Computed values

Crystal, Space group, Method, Remark, Result
Ba3SrLa2Te6, No. 12, r2SCAN+rVV10, "metallic, and in good metals electrons carry most of the heat", ratio of bulk to shear moduli (K/G) 1.82; longitudinal sound velocity 3.59 km s⁻¹; shear sound velocity 2.03 km s⁻¹; average sound velocity 2.25 km s⁻¹; θ_Debye 199 K; glass limit of κ_lat 0.37 W m-1 K-1
PtCr2O8, No. 12, r2SCAN+rVV10, -, average atomic basin volume of platinum from Bader analysis 11.8 Å3; average atomic basin volume of chromium from Bader analysis 7.3 Å3; average atomic basin volume of oxygen from Bader analysis 14.0 Å3